Calculated properties

## Zr3Al2O (P4132), (001) surface, 7.3 Å film
r²SCAN results
theoretical bandgap: 0.00 eV

## Au5Cu(010) surface (Amm2), slab thickness = 7.1 Å
HSE results
theoretical bandgap: 0.00 eV

## YScFe2CGe2 (Cm), (010) surface, 7.7 Å film
HSE results
theoretical bandgap: 0.00 eV

## Hf5SSe8Te (Cm), sheet, 1 layer
vdW-DF-cx results
theoretical bandgap: 0.50 eV

## RbNa5As2 (Immm), (010) surface, 8.9 Å film
HSE results
theoretical bandgap: 0.70 eV

## Pb2CdTe3(001) surface (Immm), slab thickness = 19.9 Å
HSE results
theoretical bandgap: 0.62 eV

## LiCuRuBr6 (R3)
B3LYP results
remark: doubtful
theoretical bandgap: 0.23 eV

## LiRuO3(11-20) surface (R-3c), slab thickness = 5.1 Å
r²SCAN results
theoretical bandgap: 0.00 eV

## CrRh2Co (I4/mmm), (100) surface, 7.4 Å film
HSE results
theoretical bandgap: 0.00 eV

## SrMgZnGa2(100) surface (I-4m2), slab thickness = 6.5 Å
HSE12s results
theoretical bandgap: 0.00 eV

## Ca2PtO4 (Pbam), (100) surface, 8.6 Å film
HISS+SOC results
theoretical bandgap: 2.03 eV

## Mg3La4Sc (P4/mmm)
HSE results
theoretical bandgap: 0.00 eV

## NiCuAl2 (Fm-3m), (110) surface, 10.3 Å film
HSE results
theoretical bandgap: 0.00 eV

## Sr2ZnNAs(010) surface (P21/m), slab thickness = 6.0 Å
MS-PBEl results
theoretical bandgap: 0.94 eV

## Zr6PdIn (I4/mmm), (100) surface, 11.0 Å film
HSE12s results
theoretical bandgap: 0.00 eV

## KLaCdF6 (P-6)
BLYP results
theoretical bandgap: 4.97 eV